First-principles data

bcc Ta(110) / Si-terminated fluorite CoSi2(111) junction, bottom-to-top order, 8:5 surface-cell match, maximum strain 0.8%, 25° twist between close-packed rows of successive crystals
functional: r2SCAN
remark: this method missed its lab check; an idealized interface
work of adhesion (between the lower Ta and the upper CoSi2): 3.83 J/m²

hcp Ru(0001) / 7 atomic planes of N-terminated rock-salt TiN(111) / CsCl-type RuAl(110) junction, stack listed bottom to top, 12:10:6 surface unit cells, maximum strain 3.8%, twist between close-packed rows of successive crystals 27° then 21°
functional: PBEsol
remark: the same calculation in r2SCAN missed its lab check; an idealized interface
work of adhesion (between the lower Ru and the TiN): 3.37 J/m²
work of adhesion (between the TiN and the upper RuAl): 3.33 J/m²

fcc Rh(111) / 1 atomic plane of bcc Mo(110) / fcc Rh(111) junction, stack listed bottom to top, 6:5:6 surface unit cells, maximum strain 3%, twist between close-packed rows of successive crystals 19° then 19°, leads twinned
functional: r2SCAN
remark: this method missed its lab check; an idealized interface; a layer is distorted or partly rebuilt; it has moments that may be an artifact
work of adhesion (between the Mo and the upper Rh): 5.70 J/m²

bcc Mo(110) / 3 atomic planes of Ta-terminated rock-salt TaN(111) / hcp Ru(0001) junction, stack listed bottom to top, 10:9:12 surface unit cells, maximum strain 2.5%, twist between close-packed rows of successive crystals 0° then 29°
functional: PBEsol
remark: the same calculation in r2SCAN missed its lab check; an idealized interface
work of adhesion (between the lower Mo and the TaN): 6.02 J/m²
work of adhesion (between the TaN and the upper Ru): 5.97 J/m²

junction of two C11b WSi₂(110) leads separated by 7 atomic planes of Ti-terminated NaCl-type TiN(111), stack listed bottom to top, 3:7:3 surface unit cells, maximum strain 1%, twist between close-packed rows of successive crystals 19° then 19°
functional: r2SCAN
remark: this method missed its lab check; an idealized interface
work of adhesion (between the TiN and the upper WSi2): 4.55 J/m²

Ru(hcp)(0001) / TiN(NaCl-type)(111), 3 atomic planes, N-terminated / Ru(hcp)(0001), stack listed bottom to top, 9:7:9 surface unit cells, maximum strain 1.6%, twist between close-packed rows of successive crystals 19° then 19°
functional: PBEsol
remark: the same calculation in r2SCAN missed its lab check; an idealized interface
work of adhesion (between the TiN and the upper Ru): 2.94 J/m²

CsCl-type RuAl(110) / 4 atomic planes of Mo2N (fcc metal with ordered N in half of its octahedral holes)(001) / CsCl-type RuAl(110) junction, stack listed bottom to top, 7:5:7 surface unit cells, maximum strain 1.2%, twist between close-packed rows of successive crystals 9° then 9°
functional: r2SCAN
remark: this method missed its lab check; an idealized interface; it has moments that may be an artifact
work of adhesion (between the Mo2N and the upper RuAl): 3.26 J/m²

fcc-Al(111)/MnP-structured NiSi(010) heterointerface, bottom-to-top order, 4:1 surface-cell match, maximum strain 2.2%, 14° twist between close-packed rows of successive crystals
functional: RPBE
remark: the same calculation in r2SCAN missed its lab check; an idealized interface
work of adhesion (between the lower Al and the upper NiSi): 2.10 J/m²

Ti-terminated rock-salt TiN(111) / C11b MoSi2(110) junction, bottom-to-top order, 7:3 surface-cell match, maximum strain 0.6%, 19° twist between close-packed rows of successive crystals
functional: PBEsol
remark: the same calculation in r2SCAN missed its lab check; an idealized interface
work of adhesion (between the lower TiN and the upper MoSi2): 4.57 J/m²

Ti-terminated rock-salt TiN(111) / Al-terminated θ-CuAl2(110) junction, bottom-to-top order, 19:7 surface-cell match, maximum strain 1.4%, 10° twist between close-packed rows of successive crystals
functional: PBEsol
remark: the same calculation in r2SCAN missed its lab check; an idealized interface
work of adhesion (between the lower TiN and the upper CuAl2): 3.31 J/m²

hcp ruthenium(0001) / CsCl-structured OsSi(110), listed bottom to top, 15:8 surface-cell match, strain ≤ 1.2%, close-packed rows parallel
functional: r2SCAN
remark: this method missed its lab check; an idealized interface
work of adhesion (between the lower Ru and the upper OsSi): 4.26 J/m²

coincidence interface of Cu(111) with two sheets of graphene, cell matching 12:13, misorientation 16.1°, strain on graphene -1.5%/-1.5%
functional: rev-vdW-DF2
remark: the same calculation in r2SCAN missed its lab check; an idealized interface
work of adhesion: 0.37 J/m²

Ru(0001) under a methylated silica monolayer that faces it with 2 methyl groups and 2 hydroxyl groups per Si8O12 cell, low-k dielectric model
functional: RPA
remark: not checked against measurements; an idealized interface; sensitive to the k-points
work of adhesion: 0.168 J/m²

bcc W(110) / Rh2Si-terminated MnP-type RhSi(101) junction, bottom-to-top order, 11:3 surface-cell match, maximum strain 2.2%, 4° twist between close-packed rows of successive crystals
functional: r2SCAN
remark: this method missed its lab check; an idealized interface
work of adhesion (between the lower W and the upper RhSi): 3.92 J/m²

hcp Ru(0001) / Al-terminated θ-CuAl2(110) junction, bottom-to-top order, 13:4 surface-cell match, maximum strain 0.8%, 14° twist between close-packed rows of successive crystals
functional: PBEsol
remark: the same calculation in r2SCAN missed its lab check; an idealized interface
work of adhesion (between the lower Ru and the upper CuAl2): 3.31 J/m²

bcc Mo(110) / one sheet of graphene / hcp Ru(0001) junction, listed from the bottom up, matched at 17:24:18 surface cells, strained by up to 2.6%, each crystal's close-packed rows turned from the last one's by 5° then 29°, taking the sheet's zigzag rows
functional: vdW-DF-cx
remark: the same calculation in r2SCAN missed its lab check; an idealized interface; a layer is distorted or partly rebuilt
work of adhesion (between the lower Mo and the graphene): 1.60 J/m²
work of adhesion (between the graphene and the upper Ru): 1.33 J/m²

fcc Cu(111) / Ta-terminated CuAl2-type Ta2Si(110) junction, bottom-to-top order, 4:1 surface-cell match, maximum strain 0.2%, 29° twist between close-packed rows of successive crystals
functional: r2SCAN
remark: this method missed its lab check; an idealized interface; a lower structure may exist
work of adhesion (between the lower Cu and the upper Ta2Si): 2.75 J/m²

FCC Ir (111)/B20 CoSi (001) heterostructure, bottom-to-top order, 15:5 surface-cell match, maximum strain 1%, 3° twist between close-packed rows of successive crystals
functional: RPBE
remark: the same calculation in r2SCAN missed its lab check; an idealized interface
work of adhesion (between the lower Ir and the upper CoSi): 2.94 J/m²

the fcc Cu(111) / bcc Mo(001) junction, listed from the bottom up, matched at 9:5 surface cells, strained by up to 1.1%, each crystal's close-packed rows turned from the last one's by 16°
functional: r2SCAN
remark: this method missed its lab check; an idealized interface; it has moments that may be an artifact
work of adhesion (between the lower Cu and the upper Mo): 3.32 J/m²

D022 Al3Nb(112) / 7 atomic planes of Ta-terminated rock-salt TaN(111) / D022 Al3Nb(112) junction, stack listed bottom to top, 3:10:3 surface unit cells, maximum strain 1.4%, twist between close-packed rows of successive crystals 28° then 28°, leads aligned
functional: RPBE
remark: the same calculation in r2SCAN missed its lab check; an idealized interface; a lower structure may exist
work of adhesion (between the TaN and the upper Al3Nb): 3.49 J/m²

the fcc Cu(111) / 4 atomic planes of CsCl-type RuAl(110) / fcc Cu(111) junction, listed from the bottom up, matched at 18:8:18 surface cells, strained by up to 1.6%, close-packed rows parallel, the two leads aligned
functional: r2SCAN
remark: this method missed its lab check; an idealized interface; it has moments that may be an artifact
work of adhesion (between the RuAl and the upper Cu): 3.15 J/m²

the hcp Re(0001) / bcc W(110) junction, listed from the bottom up, matched at 15:14 surface cells, strained by up to 0.7%, each crystal's close-packed rows turned from the last one's by 11°
functional: PBEsol
remark: the same calculation in r2SCAN missed its lab check; an idealized interface
work of adhesion (between the lower Re and the upper W): 5.41 J/m²

Ti-terminated rock-salt TiN(111) / L12 Al3Sc(111) junction, listed bottom to top, 4:1 surface-cell match, strain ≤ 1.8%, close-packed rows parallel
functional: PBEsol
remark: the same calculation in r2SCAN missed its lab check; an idealized interface
work of adhesion (between the lower TiN and the upper Al3Sc): 4.05 J/m²

bcc Mo(110) / 1 atomic plane of hcp Ru(0001) / bcc Mo(110) junction, stack listed bottom to top, 14:15:14 surface unit cells, maximum strain 1.8%, twist between close-packed rows of successive crystals 11° then 11°
functional: r2SCAN
remark: this method missed its lab check; an idealized interface; a layer is distorted or partly rebuilt
work of adhesion (between the Ru and the upper Mo): 4.90 J/m²